Simulation summary

formula  space group  system  method  energy relative to the unstrained cell [meV/atom]  mean in-plane stress, positive in tension [GPa]
AlAu2Zr  #194  ε_biax = -2.4% in the (0001) plane, all other strains zero  MACE-MPA-0 (machine-learned potential)  23.58  -9.071